Simulation summary

SnMoO4 in Cmmm, orthorhombic was studied in r2SCAN+U and HSE06, where its static dielectric constant equals 15.

Within DFT (r2SCAN), lanthanum gallium garnet (La3Ga5O12) in Ia-3d, cubic is found to have a static dielectric constant of 14.